[r2SCAN] W2RuIr (Pmma): imaginary dielectric function ε_2 (interband only) at 0.5 eV = 42, imaginary dielectric function ε_2 (interband only) at 0.75 eV = 19, imaginary dielectric function ε_2 (interband only) at 1 eV = 13, imaginary dielectric function ε_2 (interband only) at 1.25 eV = 21, imaginary dielectric function ε_2 (interband only) at 1.5 eV = 33, imaginary dielectric function ε_2 (interband only) at 2 eV = 27